We ran WC on MgNiSi(100) (P4/nmm) (film 9.6 angstroms in thickness) and found that its D(E) averaged from about 0.2 eV below to about 0.2 eV above EF is 0.574 states/eV per atom.
We ran TASK on CeIr2Sn2 (P4/nmm) and found that its D(E) averaged from about 0.2 eV below to about 0.2 eV above EF is 0.706 states/eV per atom, its degree of spin polarisation around EF is 40.12 % and its maximum atom-resolved spin moment is 0.885 μ_B.